RPBE run on interstitial B at the Σ11 (113)[1-10] symmetric tilt grain boundary in fluorite CoSi2, one solute atom per 0.94 nm² (remark: not checked against measurements; it's nearly two separate defects in one place) finished: segregation energy from its most stable form, which pushes one Co off its site into an interstice, in bulk CoSi2 (negative if bound) (most stable site) = -0.18 eV
r²SCAN run on N (interstitial) at the CoSi₂(111)∥Ru(0001) coincidence interface (CoSi₂ termination: Si), most stable interstitial site, one solute atom per 0.86 nm², matched at 7:13 surface cells, rotated by 5.2°, Ru strained by 2% and 2% (remark: not checked against measurements; an idealized interface, with no sites tried inside the Ru; it has slipped into the other material's first layer) finished: segregation energy from its most stable form, which pushes one Co off its site into an interstice, in bulk CoSi2 (negative if bound) = -0.62 eV